| Formula | Symmetry | System | Theory | Result |
|---|---|---|---|---|
| Ag2CdGeTe4 | I-4 | - | HSE06+D3 | volume 31 Å³/atom |
| intermetallic ScNiZnSn | F-43m, #216 | - | GGA-PBEsol | formation energy -0.4 eV/atom |
| intermetallic Mn3Pt | P6_3/mmc, #194 | (10-12)-oriented surface | r²SCAN | work function 3.9 eV |
| Sc2H2S | P-3m1, #164 | spin-orbit: if heavy | r²SCAN | logarithmic mean energy of the phonons that couple in r2SCAN, with any correction for spin-orbit coupling 33.1 meV; product of λ and the phonons' mean square energy in r2SCAN, with any correction for spin-orbit coupling 484 meV² |